The reaction OH* + PhPO3H2 → C6H6O3P* + H2O (with further changes of bonds; PhPO3H2 = phenylphosphonic acid) on amorphous HfO2 with 6.7 OH per nm² (1.19 nm² cell) was studied in r²SCAN+rVV10 (remark: this method missed its lab check on barriers; one patch of a glass that a learned potential made), where its activation barrier relative to the adsorbed state equals 0.10 eV and its TS energy relative to separated reactants equals -2.02 eV.